When a neutral O interstitial in Ba2ScHfO6 (Fm-3m) (30-atom cell) is calculated with DFT (PBEsol), the mean density of states in a window of roughly ±0.4 eV centred on EF is 0.662 states/eV per atom.
We ran HSE06 hybrid DFT on the Nb₄AlSiC₂(11-20) surface (P-6m2) (7.8 Å thin film) and found that its theoretical band-gap energy is 0.00 eV.
We ran HISS on neutral V_Si (next to 2 Ge, 4 Mo, 4 Ru and 4 Si) in Mo₂Ru₃Si₃Ge₂ (P2/m) (30-atom host supercell) and found that its mean density of states in a window of roughly ±0.4 eV centred on EF is 0.410 states/eV per atom.
When the Ta₅Rh₄Pt(101) surface (P4/mmm) (11.2 Å thin film) is calculated with DFT (PBEsol), the theoretical band-gap energy is 0.00 eV.
When PdIn₂ (Fm-3m) is calculated with DFT (PBEsol), the elastic stiffness coefficient c44 is 28.84 GPa, the Poisson's ratio from the Hill-averaged bulk and shear moduli is 0.363, the vL (polycrystal) is 3.833 km s⁻¹, the transverse sound velocity vt of the polycrystalline aggregate is 1.776 km s⁻¹ and the θD from the mean sound velocity is 214.5 K.
When InAlSe₂ (I4/mcm) is calculated with DFT (PBEsol), the mean density of states in a window of roughly ±0.4 eV centred on EF is 0.117 states/eV per atom.
When neutral Arᵢ in Y₆P₅As (C2/m) (36-atom host supercell) is calculated with HSE06 hybrid DFT, the mean density of states in a window of roughly ±0.4 eV centred on EF is 0.051 states/eV per atom.
We ran r2SCAN meta-GGA on neutral V_Mn in YMnRuC₂ (I-4m2) (25-atom host supercell) (remark: doubtful: it relaxed to a cell whose proportions differ from the given one's by over 8%) and found that its mean density of states in a window of roughly ±0.4 eV centred on EF is 0.477 states/eV per atom, its spin polarization near the Fermi level is -8.86 %, its net spin magnetisation per cell is 4.408 μB and its maximum site-projected spin moment is 1.388 μB.
We ran r2SCAN meta-GGA on a neutral O interstitial in Ir2HgO6 (P-31m) (27-atom cell) and found that its mean density of states in a window of roughly ±0.4 eV centred on EF is 0.520 states/eV per atom, its spin polarization near the Fermi level is -9.76 %, its net spin magnetisation per cell is 7.33 μB and its maximum site-projected spin moment is 0.891 μB.
When Ag_Cd in CdInSbS (R3m) (site fraction 1/7) is calculated with HSE06 hybrid DFT (remark: doubtful: it includes the strain energy of another functional's geometry), the ΔE_sub is 1.02 eV.
We ran r2SCAN meta-GGA on Mg₃CdZn₄S₈ (Cm) and found that its unit cell dimension a is 26.52 angstrom, its unit-cell parameter b is 3.919 angstrom and its lattice parameter c is 6.821 angstrom.
We ran MACE-MPA-0 (machine-learned potential) on Pt₃Zn₂O₈ (C2/m) and found that its volume per atom is 12.0 Å³ per atom.
When the Ru₅Ni₃(11-20) surface (P3m1) (6.6 Å thin film) is calculated with HSE06 hybrid DFT, the electron work function is 4.39 eV.
When GdBiO₄ (C2/c) is calculated with DFT (PBEsol), the maximum site-projected spin moment is 6.858 μB.
We ran r2SCAN meta-GGA on neutral Ca_Al (12-fold site) in CaMn₄Al₈ (Immm) (26-site supercell, all Δμ = 0 relative to the elemental phases) (remark: doubtful: the cells may be in different spin or electronic states, so their differences needn't come from the stated change) and found that its formation energy is 1.20 eV.
We ran r2SCAN+D3(BJ) on Y₄SnSiS₂ (I-4m2) and found that its theoretical band-gap energy is 0.00 eV.